Calculations on Ca2Cu3Ge (P63/mmc) with r²SCAN yield a plasma energy ħω_p of 3.57 eV, a root mean square (RMS) electron velocity on the Fermi surface of 4.42 ×10⁵ m/s, a figure of merit ρ_0λ of 18.9 ×10⁻¹⁶ Ω m², a ħω_p,min of 3.47 eV, a maximum plasma energy ħω_p of 3.76 eV and a resistivity scaling figure of merit ρλ for the best axis of 15.4 ×10⁻¹⁶ Ω m².
With r²SCAN, we obtain for LaAg2Al5 (Immm) a plasma energy ħω_p of 4.32 eV, a root mean square (RMS) electron velocity on the Fermi surface of 6.58 ×10⁵ m/s, a figure of merit ρ_0λ of 18.7 ×10⁻¹⁶ Ω m², a ħω_p,min of 3.62 eV, a maximum plasma energy ħω_p of 4.99 eV and a resistivity scaling figure of merit ρλ for the best axis of 15.0 ×10⁻¹⁶ Ω m².
Calculations on Mg2RhSi3 (P6_3/mmc) with r²SCAN yield a plasma energy ħω_p of 2.43 eV, a root mean square (RMS) electron velocity on the Fermi surface of 3.93 ×10⁵ m/s, a figure of merit ρ_0λ of 36.5 ×10⁻¹⁶ Ω m², a ħω_p,min of 1.83 eV, a maximum plasma energy ħω_p of 3.31 eV and a resistivity scaling figure of merit ρλ for the best axis of 20.0 ×10⁻¹⁶ Ω m².
Calculations on BaSr5 (C2/m) with r²SCAN yield a plasma energy ħω_p of 1.68 eV, a root mean square (RMS) electron velocity on the Fermi surface of 3.62 ×10⁵ m/s, a figure of merit ρ_0λ of 69.8 ×10⁻¹⁶ Ω m², a ħω_p,min of 1.52 eV, a maximum plasma energy ħω_p of 1.93 eV and a resistivity scaling figure of merit ρλ for the best axis of 52.5 ×10⁻¹⁶ Ω m².